When URhGe in Pnma is calculated with r2SCAN, the surface energy of the lowest termination of the easiest face is 1.29 J/m².

We ran r2SCAN on hexagonal Th-Fe-Co compound ThFe4Co in P-6m2 and found that its surface energy of the lowest termination of the easiest face is 1.33 J/m² and its work function of the lowest termination of the easiest face is 2.88 eV.

When orthorhombic yttrium indium nitride (Y2InN) in Cmcm is calculated with r2SCAN, the surface energy of the lowest termination of the easiest face is 1.03 J/m² and the work function of the lowest termination of the easiest face is 3.00 eV.

When monoclinic Y-Pt-Sn compound Y2PtSn in P21/m is calculated with r2SCAN, the surface energy of the lowest termination of the easiest face is 0.90 J/m² and the work function of the lowest termination of the easiest face is 3.16 eV.

We ran r2SCAN on ScTi2O5 in C2/c and found that its surface energy of the lowest termination of the easiest face is 1.17 J/m² and its work function of the lowest termination of the easiest face is 4.31 eV.

We ran r2SCAN on orthorhombic Ti-Ta-W compound TiTa4W3 in Pmmm and found that its surface energy of the lowest termination of the easiest face is 2.26 J/m² and its work function of the lowest termination of the easiest face is 4.46 eV.

We ran r²SCAN+rVV10 on orthorhombic La-Ni-Zn compound La2Ni2Zn in Immm and found that its surface energy of the lowest termination of the easiest face is 0.93 J/m² and its work function of the lowest termination of the easiest face is 2.40 eV.

We ran r2SCAN on cubic Sc-Mg-Cd compound Sc3MgCd4 in Im-3m and found that its surface energy of the lowest termination of the easiest face is 0.95 J/m².

When tetragonal Zr-Co-In compound Zr2Co2In in P4/mbm is calculated with r²SCAN+rVV10, the surface energy of the lowest termination of the easiest face is 1.63 J/m² and the work function of the lowest termination of the easiest face is 4.39 eV.

When tetragonal lanthanum yttrium oxide (La2Y2O) in P4/mmm is calculated with r²SCAN+rVV10, the surface energy of the lowest termination of the easiest face is 1.05 J/m² and the work function of the lowest termination of the easiest face is 2.96 eV.

We ran r²SCAN+rVV10 on hexagonal scandium copper germanide (ScCuGe) in P-62m and found that its surface energy of the lowest termination of the easiest face is 1.71 J/m².

We ran PBEsol on rock-salt hafnium nitride and found that its surface energy of the lowest termination of the easiest face is 1.66 J/m² and its work function of the lowest termination of the easiest face is 2.33 eV.

When Sc9Mg3O2 in P-3m1 is calculated with r2SCAN, the surface energy of the lowest termination of the easiest face is 1.05 J/m² and the work function of the lowest termination of the easiest face is 3.14 eV.

When orthorhombic Sc4GeTe3 in Cmmm is calculated with r²SCAN+rVV10, the surface energy of the lowest termination of the easiest face is 0.65 J/m² and the work function of the lowest termination of the easiest face is 3.56 eV.

We ran r²SCAN+rVV10 on monoclinic barium platinum antimonide (Ba2PtSb2) in C2/m and found that its surface energy of the lowest termination of the easiest face is 0.52 J/m².

We ran r2SCAN on cubic Fe-Co compound Fe9Co7 in Pm-3m and found that its surface energy of the lowest termination of the easiest face is 2.71 J/m² and its work function of the lowest termination of the easiest face is 4.91 eV.